compound & functional & remark & result \\
\hline
gas-phase reaction SiH3(NHEt) → SiH2 + EtNH2 & CCSD(T)//PBE0-D3(BJ) & not checked against measurements & ΔH_rxn at 298 K 272.5 kJ/mol \\
gas-phase reaction ScF3 + NH3 → ScF2(NH2) + HF & ωB97M(2)//PBE0-D3(BJ) & not checked against measurements & ΔH_rxn at 298 K 117.1 kJ/mol \\
gas-phase reaction RhCl(CO)2 + H2 → RhH(CO)2 + HCl & ωB97M-V//PBE0-D3(BJ) & not checked against measurements & ΔH_rxn at 298 K 71.4 kJ/mol; ΔGr at 298 K and 1 bar 62 kJ/mol; ΔGr at 500 K and 1 bar 56 kJ/mol; ΔGr at 700 K and 1 bar 50 kJ/mol \\
the gas-phase insertion Al(CH3)3 + SiF2 → Al(SiF2CH3)(CH3)2 & CCSD(T)//ωB97X-D3(BJ) & - & ΔrH(298 K) -131.5 kJ/mol \\